diamond cubic Si (Fd-3m), Co on Si's site, charge -1, spin 1, about Cs symmetry, nucleus: Si with 1 Co at 2.33 Å and 3 Si at 2.34 to 2.37 Å, 2.33 Å from the atom with the most spin | DD-PBE0 on HSE06 geometries | net spin within the atom's Voronoi cell: -0.026 electrons
α-quartz SiO2 (P3221), P on Si's site next to a vacancy of O, charge 0, spin 1/2, about C1 symmetry, nucleus: Si with 3 O at 1.64 Å, with the most spin | r2SCAN on HSE06 geometries | net spin within the atom's Voronoi cell: 0.414 electrons
3C-CSi (No. 216), F dopant on a C site (F_C), 3C polytype, charge +2, spin 1/2, about C3v symmetry, nucleus: C with 4 Si at 1.88 to 1.89 Å, 6.56 Å from the atom with the most spin, mean of 3 alike | r2SCAN on HSE06 geometries (remark: probably depends on the cell's size) | net spin within the atom's Voronoi cell: 0.002 electrons
monoclinic HfO2, La dopant on a Hf site (La_Hf), charge 0, spin 1/2, about C1 symmetry, nucleus: Hf with 7 O at 2.02 to 2.29 Å, 3.89 Å from the atom with the most spin | PBEsol on HSE06 geometries | net spin within the atom's Voronoi cell: 0.006 electrons
beta-N4Si3, Hf dopant on a Si site (Hf_Si), charge -1, spin 1/2, about Cs symmetry, nucleus: Si with 4 N at 1.68 to 1.78 Å, 2.9 Å from the atom with the most spin, mean of 2 alike | PBEsol on HSE06 geometries | net spin within the atom's Voronoi cell: 0.104 electrons